Calculated properties

We ran rev-vdW-DF2 on C–O bond scission in CO* to give C* and O* on Mo(110) at a precoverage of 8.9 C/nm² (surface cell area 1.12 nm²) (remark: not checked against measurements; the surface itself rearranges; the layer rearranges into a higher form than its reference, and a lower one may exist; the layer has a lower arrangement that the search missed; may include a further rebuilding of the surface) and found that its reaction energy with each species adsorbed separately is -1.65 eV.
We ran rev-vdW-DF2 on the reaction HCN* → CH* + N* on Ru(0001) precovered with 9.8 CH per nm² (1.02 nm² cell) (remark: not checked against measurements) and found that its reaction energy with each species adsorbed separately is -0.67 eV.